DFT results

low-density amorphous InGaZnO4 (4.75 g/cm³), O atom (bonded to 3 In; 2.85 Å from the defect) at interstitial H (charge -1; as H on metal; nearest metals Ga at 1.6 Å, In at 2.2 Å, Zn at 3.5 Å, Zn at 3.8 Å and In at 4.0 Å)
functional: LAK on r²SCAN geometries
remark: such values missed their lab check; a learned potential made the glass; usually not the lowest form at this charge
¹⁷O C_Q: 3.25 MHz